formula; space group; case; functional; remark; result
cubic CuMn₂Se₄; Fd-3m; -; HISS; -; maximum local spin moment 4.234 μB
MAX-phase Mo₂GaC; -; S-for-C substitution, 1 in 8; r²SCAN+D3(BJ)-ATM; -; substitution energy E_sub 0.98 eV
tetragonal BaSr₂AlO; P4/mmm; -; DFT (PBEsol); -; bulk elastic modulus 41 GPa
hexagonal Ag₃CuIn₃ (10-10); P6₃/mmc; 14.4 Å film; r²SCAN+D3(BJ)-ATM; -; average DOS within approximately ±0.2 eV of the Fermi level 0.345 states/eV per atom
cubic Cu₆MoO₈; Pm-3; As-for-O substitution, 1 in 16; r2SCAN meta-GGA; doubtful; "length of lattice vector a 5.491 angstrom; mean distance between the dopant and its 4 nearest neighbours 2.448 angstrom; per-atom volume change ΔV/V0 3.287 %"
rhombohedral PtSe₂; R-3m; free-standing 2D crystal, 2 layers; HSEsol; -; calculated direct band gap 1.752 eV
hexagonal Hf₃Zr₃AlBi₂; P-62m; neutral antisite Zr on the Bi sublattice, 27-atom cell; DFT (PBEsol); -; average DOS within approximately ±0.4 eV of the Fermi level 0.672 states/eV per atom
monoclinic ZnN₆; C2; Au-for-Zn substitution, 12.5% Au; r2SCAN meta-GGA; doubtful: the cell isn't fully relaxed; "M_tot per cell 1 μB; maximum local spin moment 0.380 μB"
Ba2CaPd3O6; Fmmm; Bi substituting for Pd (site 2 of 2), 1 in 6; HSE06 hybrid DFT; -; "calculated largest Eg near the Fermi energy 0.722 eV; calculated HOMO-LUMO gap 0.717 eV; M_tot per cell 1 μB; maximum local spin moment 0.146 μB"
SrAg4In8; C2/m; -; vdW-DF3-opt1; -; average DOS within approximately ±0.4 eV of the Fermi level 0.342 states/eV per atom
RuNi3Si8; Fmmm; -; r2SCAN meta-GGA; -; average DOS within approximately ±0.4 eV of the Fermi level 0.204 states/eV per atom
tetragonal NiMoB; P4/nbm; -; PET-OMat-S (machine-learned potential); -; "Voigt–Reuss–Hill shear modulus 103.7 GPa; Young's modulus (Voigt–Reuss–Hill average) 274.1 GPa; c11 400.7 GPa; c12 188.4 GPa; c13 193.4 GPa; c33 351.1 GPa"
monoclinic In₄AlAs₃Sb₂ (010); Cm; 4.4 Å film; DFT-LDA; doubtful: it includes the strain energy of another functional's geometry; surface energy 0.55 J m⁻²
orthorhombic Sc₃Pt₂Al (100); Immm; 7.1 Å film; DFT (PBEsol); -; average DOS within approximately ±0.2 eV of the Fermi level 0.717 states/eV per atom
CrRh₄; -; film, in (110) orientation,, about 13 Å thick ({210} on the underlying cubic axes), with Ir for the outermost Rh; r2SCAN meta-GGA; doubtful; electron work function 4.87 eV
tetragonal Ti₂NiAl (100); I4/mmm; 6.2 Å film; optPBE-vdW; doubtful: it includes the strain energy of another functional's geometry; surface energy 1.88 J m⁻²